Computed values

RPBE//r2SCAN+rVV10 predicts that the reaction Fe* + 2 Cl* + Hhfac(g) → Fe vacancy + FeCl(hfac)(g) + HCl(g) at a top Fe atom (originally bonded to 5 Cl) on FeCl₂(101̄4) slab (in-plane supercell area: 1.50 nm2) (remark: r2SCAN+rVV10 missed its lab check on which materials etch; includes a rearrangement of the surface; its electronic state is in doubt; the vacancy's form may be peculiar to r2SCAN+rVV10) has an overall reaction energy per atom removed of 0.01 eV. RPBE on rescaled r2SCAN geometries gives cleavage through a sheet of S on Rh sites in the (111) plane of Rh (Fm-3m) (4.0 S per nm² or 1 per 4 primitive cells of the plane, neutral cell, cut between atomic planes 2.19 Å apart) (remark: not checked against measurements; may be of another magnetic state) a relaxed work of separation (both faces together) of 2.69 J/m². ωB97X-D3(BJ) predicts that the reactant-side complex (gas-phase silylation, RuF₅ + SiHCl₃ → Ru(SiCl₃)F₄ + HF) (spin-3/2 state) has a H-F distance (bond that the reaction forms) of 2.63 Å and a H-F Mayer bond order (bond that the reaction forms) of 0.00. r2SCAN+rVV10 predicts that HfS₂ in space group P-3m1 doped to 1.7×10²¹ cm⁻³ with N on the S sublattice (5.56% of sites) (bulk layered, periodic doping with neutral dopants, undoped r2SCAN+rVV10 lattice constants kept, 3m site) (remark: not checked against measurements) has a mean nearest-neighbor distance of N of 2.039 Å, a displacement of N from the lattice site of 0.67 Å and a mean nearest-neighbor distance of the replaced atom in the undoped host of 2.539 Å. PBEsol predicts that single-layer NbOI₂ with the NbOI₂ structure (at +2% strain along the halogen-bridged axis with the other axis held, in a form with the cell's two metals shifted opposite ways, on the polar form's lattice) (remark: not checked against measurements) has an energy relative to the polar form of 0.13 meV per 8-atom cell. LAK on r2SCAN geometries predicts that an In atom (neighbours O at 2.06, 2.07, 2.11, 2.16 and 2.33 Å; nearest metal In at 3.02 Å; 4.61 Å from the defect) at an O vacancy holding one H (charge 0; as H on metal; the missing O was bonded to 1 In, 1 Ga and 1 Zn; nearest metals Zn at 1.7 Å, Ga at 1.8 Å, In at 2.3 Å, Zn at 3.4 Å and Zn at 3.5 Å) in a-In–Ga–Zn–O with cation ratio In:Ga:Zn = 5:1:6 (remark: a learned potential made the glass; it may ionize in a larger cell; this form is never the stable one in HSE06) has a net s spin on the atom (in its PAW sphere) of 0.002 electrons, a net p spin on the atom (in its PAW sphere) of -0.001 electrons and a net d spin on the atom (in its PAW sphere) of 0.000 electrons. LAK on r2SCAN geometries predicts that an O atom (bonded to 1 In, 1 Ga and 2 Zn; to 1 Ga and 2 Zn without the defect; 3.56 Å from the defect) at interstitial H (charge -1; as a hydroxyl; nearest metals Zn at 2.5 Å, Zn at 2.6 Å, In at 2.7 Å, In at 2.8 Å and In at 3.1 Å) in a-In–Ga–Zn–O with cation ratio In:Ga:Zn = 1:3:6 (remark: such values missed their lab check; a learned potential made the glass; metals trap two of the electrons, and in HSE06 such forms are almost never as stable as charge +1) has a quadrupole coupling C_Q of ¹⁷O of 2.97 MHz. optB88-vdW//rev-vdW-DF2 predicts that loss of CH₃ from adsorbed Ti(CH₃)Cl, giving TiCl* and CH₃*, on Al-terminated Al₃Ti(110) already carrying 5.7 Al(CH₃) per nm² (periodic surface cell of 1.4 square nanometres) (remark: the same calculation in rev-vdW-DF2 missed its lab check on clean surfaces' barriers; the layer has a lower arrangement that the search missed; the saddle has no imaginary mode on a rigid slab; the search may have missed a lower arrangement of the layer) has an activation barrier from the adsorbed reactant of 0.68 eV and an energy of the transition state less that on the clean surface, both relative to the gas of -0.14 eV.